Computed values

ordered Sn₀.₅Ge₀.₅Pb₂ (Cm) was studied in DFT-r2SCAN, where its shortest distance from Pb to its first shell of neighbours equals 2.749 Å and its longest distance from Pb to its first shell of neighbours equals 3.016 Å.
Within DFT-r2SCAN, V4NiGaC2 (P-6m2) is found to have a volume of 11 Å³ per atom.
Ga₂B₂N₃As (R3m) was studied in DFT-HSE06 (remark: doubtful: it includes the strain energy of another functional's geometry), where its formation energy equals -0.3 eV per atom.
ScIn₂Al₂As₅ (R3m) was studied in PET-OMAD-S (machine-learned potential), where its lowest optical phonon at the zone centre (negative if imaginary) equals 11.61 cm⁻¹.
Cr3Fe (Pm-3n) was studied in PET-OMat-S (machine-learned potential), where its shear modulus (Hill average) equals 108.6 GPa, its Young's modulus (Hill average) equals 280.6 GPa, its elastic constant C11 equals 422.1 GPa, its elastic constant C12 equals 125.2 GPa, its elastic constant C44 equals 87.97 GPa and its Poisson's ratio (Hill average) equals 0.291.
Fe3Au5 (Cmmm) was studied in DFT-r2SCAN, where its density equals 15.10 g/cm³, its mean distance to the nearest neighbour equals 2.755 Å, its lattice constant a equals 8.092 Å, its lattice constant b equals 8.152 Å, its lattice constant c equals 3.841 Å and its mean distance from the Fe site to its 12 nearest neighbours equals 2.804 Å.
Sn3Ge2Pb7 (P3m1) was studied in DFT-HSE06, where its density of states within about 0.4 eV of the Fermi level equals 0.173 states/eV per atom.
C₃H₃BrN₂O₃ (P2₁/m) (-1% (001) biaxial strain) was studied in rVV10, where its volume equals 12 Å³ per atom.
Ca2HfO4 (I4/mmm) was studied in DFT-HSE06, where its mean electron effective mass equals 0.46 electron masses.
Within HSEsol, CoPtSe₄ (P2/m) is found to have a density of states within about 0.4 eV of the Fermi level of 0.250 states/eV per atom.
Within PBEsol+D3(BJ)-ATM, SrGeBr₆ (Fm-3m) is found to have an elastic constant C11 of 60.01 GPa, an elastic constant C12 of 4.09 GPa and an elastic constant C44 of -0.08 GPa.
Within MS-PBEl, TiCu₂Ga₅ (I4/mmm) is found to have a density of states within about 0.2 eV of the Fermi level of 0.281 states/eV per atom.
Within DFT-PBEsol, Zn₄SSeTe₂ (P-4m2) is found to have a shear modulus (Hill average) of 26.79 GPa, a Young's modulus (Hill average) of 69.80 GPa, an elastic constant C11 of 103.1 GPa, an elastic constant C12 of 27.63 GPa and an elastic constant C13 of 47.32 GPa.
Within DFT-PBEsol, normal spinel Mg₂SnO₄ is found to have a calculated band gap of 2.0 eV.
Within PET-OMat-S (machine-learned potential), CoNiW₂P₄ (P-3m1) (under 3 GPa) is found to have a volume of 13 Å³ per atom.
In₂Al₃PAs₄ (Imm2) was studied in DFT-PBEsol, where its formation energy equals -0.3 eV per atom.